F-43m GaSb (110) covered by I4_1/amd MoB (001), lattice match 2 by r²SCAN+rVV10 with HSE06 band edges (remark: this method failed a lab check: a barrier's change between two metals on one substrate) => Ec − EF at the interface 0.229 eV, EF − Ev at the interface 0.386 eV
Fm-3m TaN(100) on R-3m RbHoS2(10-14) by r²SCAN+rVV10 with HSE06 band edges (remark: this method failed a lab check: a barrier's change between two metals on one substrate; 4f levels left out) => Ec − EF at the interface 0.731 eV, EF − Ev at the interface 2.42 eV
Fm-3m Au(111) on Pmn21 Cu2ZnSiS4(110) by r²SCAN+rVV10 with HSE06 band edges (remark: this method failed a lab check: a barrier's change between two metals on one substrate) => Ec − EF at the interface 1.79 eV, EF − Ev at the interface 0.914 eV
monolayer PtSe2 in contact with Cu (100) by r²SCAN+rVV10 with HSE06 band edges (remark: this method failed a lab check: a barrier's change between two contacts, against spectra) => Ec − EF at the interface 0.934 eV, EF − Ev at the interface 0.807 eV
Pt (111)/Mg-terminated KMgF3 (001) interface by r²SCAN+rVV10 with HSE06 band edges => Ec − EF at the interface 5.66 eV
Ti (0001)/La2O3 (0001) interface by r²SCAN+rVV10 with HSE06 band edges => Ec − EF at the interface 0.939 eV
Fm-3m Au(100) on C2/m CuNbO3(111), fit 3 by r²SCAN+rVV10 with HSE06 band edges (remark: this method failed a lab check: a barrier's change between two metals on one substrate) => Ec − EF at the interface 1.17 eV, EF − Ev at the interface 1.07 eV
Im-3 IrP3 (100) covered by Fm-3m Al (100) by r²SCAN+rVV10 with HSE06 band edges (remark: this method failed a lab check: a barrier's change between two metals on one substrate) => Ec − EF at the interface 1.28 eV, EF − Ev at the interface -0.580 eV
P4/ncc Sr3SiO5 (110) covered by I4/mcm Mo5Si3 (101) by r²SCAN+rVV10 with HSE06 band edges (remark: this method failed a lab check: a barrier's change between two metals on one substrate) => Ec − EF at the interface 2.43 eV, EF − Ev at the interface 3.18 eV
F-43m BN (110) covered by Fm-3m CoSi2 (111) by r²SCAN+rVV10 with HSE06 band edges (remark: this method failed a lab check: a barrier's change between two metals on one substrate) => Ec − EF at the interface 2.72 eV, EF − Ev at the interface 3.07 eV
La on ZnTe(001) by r²SCAN with HSE06 band edges (remark: this method failed a lab check: a barrier's change between two contacts on one III–V crystal; this method failed a lab check: a barrier's change between two nitrides or other such compounds on Si or Ge) => Ec − EF at the interface 0.251 eV, EF − Ev at the interface 1.71 eV
P4/nmm Ba2OTe (001) covered by Fd-3m LuIr2 (100) by r²SCAN+rVV10 with HSE06 band edges (remark: this method failed a lab check: a barrier's change between two metals on one substrate) => Ec − EF at the interface 0.471 eV, EF − Ev at the interface 1.94 eV